| Crystal | Space group | Case | Functional | Result |
|---|---|---|---|---|
| CaV2O2F8 | C2/m | - | r2SCAN+rVV10 | avg. Bader charge (Ca) 1.74 e; avg. Bader charge (V) 2.44 e; avg. Bader charge (O) -0.61 e; avg. Bader charge (F) -0.67 e |
| C10H10Br2Cl6N2Sn | P21/c | - | r2SCAN+rVV10 shifted to the HSE06 gap | direct absorption onset at α = 1 μm⁻¹ 4.35 eV; calculated absorption onset relative to the band gap 0.14 eV; direct absorption onset at α = 10 μm⁻¹ 4.57 eV; linear absorption coefficient (direct transitions, 589 nm) 0.00 per μm; photovoltaic efficiency limit of a 0.5 μm film from direct optical transitions 0.0 % |
| Y2Co3Si | R-3m | - | r²SCAN | Y 4d contribution to N(EF) in states per eV per Y atom 0.43; Co 3d contribution to N(EF) in states per eV per Co atom 0.39; Si 3p contribution to N(EF) in states per eV per Si atom 0.17 |
| Rb3Ge2Br7 | P21/c | - | r2SCAN+rVV10 | Rb 4p PDOS per atom integrated over occupied states 6.0; mean energy of the filled rubidium 4p states measured from the valence band edge -9.87 eV; Ge 4s PDOS per atom integrated over occupied states 1.9; mean energy of the filled germanium 4s states measured from the valence band edge -6.02 eV; Ge 4p PDOS per atom integrated over occupied states 1.7; Br 4p PDOS per atom integrated over occupied states 5.5 |
| SrZnOTe | P212121 | - | r²SCAN | conduction-band effective mass 0.25 mₑ |
| La2Au4GaAl3 | P-4m2 | - | r²SCAN | principal component of the electric field gradient at the lanthanum site 5.83 ×10²¹ V/m²; EFG asymmetry parameter η at the La site 0.24; La quadrupolar coupling constant CQ (absolute value) 29.0 MHz; position of the highest-frequency peak in the lanthanum NQR spectrum 6.18 MHz; principal component of the electric field gradient at the gallium site -2.49 ×10²¹ V/m²; EFG asymmetry parameter η at the Ga site 0.00 |
| InAl2CrS6 | C2/c | - | r²SCAN | mean Bader basin volume V_Bader of In 14.9 Å3; mean Bader basin volume V_Bader of Al 5.3 Å3; mean Bader basin volume V_Bader of Cr 10.1 Å3; mean Bader basin volume V_Bader of S 27.7 Å3 |
| Fr2RbAs | P63/mmc | - | HSE | calculated Eg^dir 0.37 eV; calculated fundamental gap including spin–orbit effects 0.14 eV; calculated direct band gap with SOC 0.28 eV |
| Sn5PTe4 | Imm2 | - | r2SCAN+rVV10 | reflectivity at 450 nm 64 %; reflectivity at 550 nm 69 %; reflectivity at 633 nm 70 %; reflectivity at 650 nm 70 % |
| Ca3Ga4O9 | Cmm2 | - | r2SCAN shifted to the HSE06 gap | static index of refraction (electronic only) 1.77; optical dielectric constant 3.13; refractive index n (λ = 589 nm) 1.80; static electronic birefringence 0.033; refractive-index anisotropy at 589 nm 0.033; Abbe no. 41 |
| Mo3Ir5 | Amm2 | 193Ir Mössbauer spectrum | r²SCAN | average Mössbauer isomer shift (IS) referenced to iridium metal 0.75 mm/s |
| ScTi2V | P4/mmm | - | r²SCAN | NN Ti–V separation 2.71 Å; NN Sc–Ti separation 3.11 Å |
| CuIn2SbO6 | R3 | - | r²SCAN | interband part of Im ε(ω) at a photon energy of 3 eV 0.46; interband part of Im ε(ω) at a photon energy of 5 eV 1.9 |
| SrSiF | R-3m | - | r²SCAN | avg. Bader charge (Sr) 1.55 e; avg. Bader charge (Si) -0.67 e; avg. Bader charge (F) -0.88 e |
| SrAg4As2 | P42/mnm | - | r²SCAN | density of states at the Fermi level 0.16 per eV per atom |
| WMoPt3 | C2/m | - | r²SCAN | density of states at the Fermi level 0.65 per eV per atom |